crystal	space group	system	theory	remark	result	measured
orthorhombic KTlInF7	Amm2, No. 38	-	PET-MAD-S 1.6 (machine-learned potential)	-	energy of formation -2.59 eV per atom	-
rhombohedral Ca2NH	R-3m, No. 166	(11-20) surface plane, 10.6 Å thick film	BEEF-vdW	-	ionization potential 3.24 eV	-
rhombohedral Mg2PbMnO6	R3, No. 146	-	HLE16	-	largest spin moment on one atom 3.459 μB	-
tetragonal WMo3N2	P-4m2, No. 115	neutral W vacancy defect, 24 atoms/cell	HSE06	-	density of states within about 0.4 eV of the Fermi level 0.429 states/eV per atom	-
HfTa4Si3	I4/mcm	(101) surface, 4.5 Å film	optB88-vdW	-	work function 3.96 eV	-
hexagonal HfB2	-	Nb-for-Hf substitution, sublattice concentration 1/8	LDA	-	substitution energy 0.88 eV	-
hexagonal Ba2CuZn	P63/mmc, No. 194	-	PBEsol	-	volume 35.3 Å³ per atom	-
orthorhombic Ti2MoGe6	C222, No. 21	-	r²SCAN	-	density of states within about 0.2 eV of the Fermi level 0.311 states/eV per atom	-
tetragonal La2Ir3NiP4	P-4m2, No. 115	neutral Ir vacancy defect (5-fold site), vs. pure elements, 40 atoms/cell	vdW-DF2	doubtful: it includes the strain energy of another functional's geometry	defect formation energy 1.49 eV	-
RbCN5O2	P1	Ba substituting for Rb, 1 in 4	r2SCAN+D3(BJ)-ATM	-	net spin moment of the cell 1 μB; largest spin moment on one atom 0.187 μB	-
monoclinic Sn2TeSeO10	C2, No. 5	-	MACE-MPA-0 (machine-learned potential)	-	transverse speed of sound in a polycrystal 2.208 km/s; elastic Debye temperature 291.8 K	-
tetragonal Ba2Y2Bi2S	I4/mmm, No. 139	(100) surface plane, 5.2 Å thick film	r²SCAN	-	work function 2.37 eV	-
hexagonal TiVInC	P63mc, No. 186	-	N12	doubtful: it includes the strain energy of another functional's geometry	energy of formation -0.56 eV per atom	-
orthorhombic MgZn2Te3	Cmc21, No. 36	(010) surface plane, 11.4 Å thick film	BLYP	doubtful: it includes the strain energy of another functional's geometry	surface energy 0.25 J/m²	-
rhombohedral Cu3AgIn4Te8	R3m, No. 160	-	PET-MAD-S 1.6 (machine-learned potential)	-	elastic Debye temperature 173.9 K	-
tetragonal Ta4NbC5	I4/m, No. 87	(001) surface plane, 6.7 Å thick film	SevenNet-l3i5 (machine-learned potential)	-	surface energy 1.70 J/m²	-
monoclinic CoTeBr	C2/m, No. 12	freestanding sheet, 5L	LDA	-	ionization potential 5.10 eV	-
hexagonal SrAuAs	P-6m2, No. 187	Hg-for-Au substitution (site 2 of 2), sublattice concentration 1/12	HSE06	-	substitution energy 1.09 eV	-
TiPtCuAl	F-43m	(110) surface, 4.3 Å film	optB88-vdW	-	density of states within about 0.2 eV of the Fermi level 0.888 states/eV per atom	-
hexagonal Sc4GaC2Sb	P-6m2, No. 187	(11-20) surface plane, 5.0 Å thick film	r²SCAN	-	surface energy 1.54 J/m²	-
monoclinic La3PtCu	C2/m, No. 12	(010) surface plane, 8.1 Å thick film	PBEsol	-	surface energy 1.09 J/m²	-
monoclinic Sr2Ni6Sn	C2/m, No. 12	-	HSE06	-	volume 16.8 Å³ per atom	-
tetragonal Ir8Cu	I4/mmm, No. 139	(110) surface plane, 17.2 Å thick film	HSE06	-	work function 5.72 eV	-
tetragonal Cu4Zn5	I4/mmm, No. 139	Hg-for-Zn substitution (next to 6 Cu and 6 Zn), sublattice concentration 1/15	r²SCAN	-	density of states within about 0.4 eV of the Fermi level 0.224 states/eV per atom	-
orthorhombic Cr4FeIr4	Imm2, No. 44	-	r²SCAN	doubtful: two programs disagree under PBEsol	density 15.11 g/cm³; mean distance to the nearest neighbour 2.552 Å; mean distance from Fe to its 12 nearest neighbours 2.594 Å	-
monoclinic Pb4SnSe2Te3	Cm, No. 8	-	HSE06	-	theoretical widest gap near the Fermi level 0.914 eV; theoretical gap between filled and empty levels 0.914 eV	-
rhombohedral KGdTe2	R-3m, No. 166	(10-10) surface plane, 7.7 Å thick film	HSE12	-	net moment 1.75 μB per atom	-
orthorhombic TiNbO4	Pmma, No. 51	(100) surface plane, 3.9 Å thick film	r²SCAN	-	surface energy 0.47 J/m²	-
La2PTe	Pmmn	-	PET-OMAD-S (machine-learned potential)	-	bulk modulus 63 GPa	-
Au2AgIn	I-4m2	-	PBEsol	-	volume 17.8 Å³ per atom	-
monoclinic B6P5As	Cm, No. 8	neutral P vacancy defect (site 4 of 5), vs. pure elements, 24 atoms/cell	PBEsol	doubtful: the cell, or its vacuum, may be too small for this result	defect formation energy 4.82 eV	-
B2 ThSe	-	(110) surface plane, 10.2 Å thick film	r2SCAN+SOC	-	theoretical band gap 0.00 eV	bulk ThSe (Fm-3m): band gap = 0 eV (a metal, no gap)